| Compound | Space group | System | Functional | Remark | Formation energy [eV per atom] |
|---|---|---|---|---|---|
| HfTiS2Se2 | - | isolated sheet | DFT-PBEsol | - | -1.3 |
| HfZrO4 | I41/a | - | DFT (LDA) | - | -3.8 |
| Hf3ZrO8 | Cmmm, #65 | - | DFT (LDA) | doubtful: it includes the strain energy of another functional's geometry | -3.8 |
| Hf4TiTa5Si6 | P3 | - | PET-OMAD-S (machine-learned potential) | - | -0.7 |